Q: What does HISS give for an O monovacancy next to 2 La substituted for 2 Hf near the interface of amorphous In3GaZn2O8 capped with amorphous HfO2 (0.1 Å into the amorphous HfO2 from interface 1) (remark: one site in one model; a lower structure may be missing; a hybrid's energy for a metal is a doubtful reference; not checked against measurements)?
A: The passivation reaction energy (negative if exothermic) exchanging atoms with double hcp La and hcp Hf (Fermi level at mid-gap of amorphous In3GaZn2O8) is 5.92 eV.